First-principles data

When Sc2GeO5 (C2/c) (-2% uniaxial strain along [010]) is calculated with WC, the harmonic mean of the directional hole effective masses is 2.886 m₀. We ran HISS on VWMoPd intermetallic (#129) and found that its calculated energy gap is 0.00 eV. When Ca3Al3Sn2NbO14 (#150) is calculated with r2SCAN, the enthalpy of formation is -2.83 eV per atom. When thortveitite-type Mg2P2O7 is calculated with mTASK, the lowest photon energy hν with α ≥ 10 μm⁻¹ is 10.92 eV, the optical reflectance for 589 nm light is 3.996 %, the refractive index at 589 nm is 1.500, the k (589 nm) is 0.000, the refractive index at 193 nm is 1.572 and the k (193 nm) is 0.000. Experimentally, Mg2P2O7 (P21/c) has a refractive index of 1.602. When BaSrScFeO6 (F-43m) is calculated with MACE-MPA-0 (machine-learned potential) (remark: without LO-TO splitting), the highest phonon wavenumber at q = 0 (without LO–TO splitting) is 565 cm^-1. When potassium scandium bismuth oxide (KScBi2O6) (#146) (ordered, space group R3, 25% unlike pairs) is calculated with HSE06, the V/N is 14.3 Å³/atom. When Ba3AlO4F (#140) (using the Sr3AlO4F cell parameters) is calculated with HSE06+BSE, the lowest direct exciton binding energy is 0.633 eV and the RI at 589 nm (incl. excitons) is 2.008. When Nb3MoRu2 intermetallic (#123) (uniaxial [001] strain of -1.5%) is calculated with WC, the calculated energy gap is 0.00 eV. When IrPt intermetallic (#141) is calculated with vdW-DF2, the enthalpy of formation is 0.08 eV per atom. We ran r2SCAN on orthorhombic CaZrO3 (Pnma) (+0.8% uniaxial strain along [010]) and found that its median of the optical transition energies is 8.717 eV, its E_strain is 0.573 meV/atom and its uniaxial tensile stress (negative in compression) is 1.992 GPa. We ran r2SCAN on Co5Al4Pb intermetallic (#123) (remark: doubtful) and found that its lowest Γ-point phonon frequency excluding acoustic modes (imaginary reported as negative) is 43.32 cm^-1. We ran MACE-MPA-0 (machine-learned potential) on copper indium hafnium oxide (CuInHf2O6) (#146) and found that its arithmetic mean of the Voigt and Reuss shear moduli is 49.50 GPa, its modulus of elasticity (Hill average) is 132.9 GPa, its elastic constant C11 is 257.4 GPa, its elastic constant C12 is 145.3 GPa, its elastic constant C13 is 88.91 GPa and its elastic constant C33 is 162.8 GPa. When La4ZnCd2HgSi4 (#5) (external pressure of 6 GPa) is calculated with r2SCAN, the near-Fermi-level density of states (DOS, window half-width ≈ 0.4 eV) is 0.546 states/eV per atom. When yttrium cobalt boride (YCo2B2) (#70) is calculated with MACE-MPA-0 (machine-learned potential), the arithmetic mean of the Voigt and Reuss shear moduli is 58.89 GPa, the modulus of elasticity (Hill average) is 157.5 GPa, the VRH Poisson's ratio is 0.338, the longitudinal sound velocity vl (polycrystalline) is 6.183 km/s, the transverse sound velocity vt of the polycrystalline aggregate is 3.062 km/s and the θD from elastic constants is 446.0 K. When magnesium mercury zinc sulfide (Mg2Hg3Zn2S7) (#160) is calculated with r2SCAN, the V/N is 23.1 Å³/atom. We ran r2SCANh on La2S2Te (P-3m1) and found that its calculated energy gap is 2.70 eV.